First-principles data

formula & symmetry & method & remark & formation energy from the elements [eV per atom] & lab value \\
\hline
Be$_2$F$_3$I & Cm & rVV10 & - & -2.59 & - \\
BeAg2SnSe4 & I-42m, tetragonal & HSE06 hybrid DFT & doubtful: it includes the strain energy of another functional's geometry & -0.45 & - \\
SnPbSeTe & Pmc21 & r2SCAN+rVV10 & - & -0.46 & - \\
silver copper aluminum sulfide AgCuAl$_2$S$_4$ & I$\bar{4}$2m & r2SCAN+D3(BJ) & - & -0.95 & - \\
Ir3Si & I4/mcm & GGA-PBEsol & - & -0.41 & formation enthalpy = -36.7 kcal/mol (298 K) \\
ordered Ba$_{0.25}$Ca$_{0.75}$Se & P6$_3$/mmc & GGA-PBEsol & - & -2.03 & - \\
ordered Cs$_{0.5}$K$_{0.5}$GeF$_3$ & Pm & GGA-PBEsol & - & -2.47 & - \\
ZnAu2GeS3Te & Cm & WC & doubtful: it includes the strain energy of another functional's geometry & -0.17 & - \\
intermetallic YCoIn$_2$ & Cmcm & MACE-MPA-0 (machine-learned potential) & - & -0.31 & - \\
Cs$_3$NaAuI$_2$Cl & Pm & rev-vdW-DF2 & doubtful: it includes the strain energy of another functional's geometry & -1.39 & - \\
InAl$_2$P$_2$Sb & I$\bar{4}$m2 & BEEF-vdW & - & -0.29 & - \\
TlIn$_3$H$_4$S$_4$ & P1 & rVV10 & - & -0.33 & - \\
ordered ZrS$_{1.5}$Se$_{0.5}$ & Pm & vdW-DF3-opt1 & - & -1.64 & - \\
B$_5$N$_2$PAs$_2$ & Cm & r2SCAN meta-GGA & - & -0.10 & - \\
Cd4Se3O & P-43m & PBEsol+D3 & - & -0.61 & - \\
scandium sodium selenide ScNaSe$_2$ & R3m & PET-OMAD-S (machine-learned potential) & - & -1.49 & - \\
chalcopyrite MgSiN$_2$ & - & GGA-PBEsol & - & -1.25 & - \\
CSi$_{11}$ & P3m1 & GGA-PBEsol & - & 0.17 & - \\
Zr2TaRh & P4/mmm & MS1 & - & -0.39 & - \\
cadmium tantalum boride CdTa$_3$B$_8$ & P6/mmm & r2SCAN-L & doubtful: it relaxed to a cell whose proportions differ from the given one's by over 8% & -0.38 & - \\
MgZn$_4$HgSe$_4$Te$_2$ & Cm & GGA-PBEsol & - & -0.58 & - \\
Zr$_3$C$_2$P & P6$_3$/mmc & PET-MAD-S 1.6 (machine-learned potential) & - & -1.24 & - \\
gold bismuth selenide Au$_3$BiSe$_4$ & I$\bar{4}$2m & optB88-vdW & doubtful: it includes the strain energy of another functional's geometry & 0.06 & - \\
Fr4CuBr3 & Cmmm & r2SCAN+D3(BJ) & - & -1.39 & - \\
MgAlSiN$_3$ & P2$_1$ & optB88-vdW & doubtful: it includes the strain energy of another functional's geometry & -1.51 & - \\
HfAu2Al & Fm-3m & DFT-LDA & - & -0.58 & - \\
ordered Sn$_{0.25}$Ge$_{0.125}$Si$_{0.625}$ & Cmm2 & r2SCAN meta-GGA & - & 0.11 & - \\
intermetallic Ir$_2$CuPt & Fm$\bar{3}$m & r2SCAN meta-GGA & - & 0.34 & - \\
Cu3Ir4Ga2 & P-3m1 & HSE06 hybrid DFT & - & -0.15 & - \\
titanium tungsten silicide Ti$_2$WSi$_6$ & C222 & GGA-PBEsol & - & -0.61 & - \\
tantalum zirconium titanium nitride TaZr$_2$TiN$_4$ & Cmmm & MACE-MPA-0 (machine-learned potential) & - & -1.51 & - \\
LuAuOSe & Cmme & rev-vdW-DF2 & doubtful: it includes the strain energy of another functional's geometry & -1.92 & - \\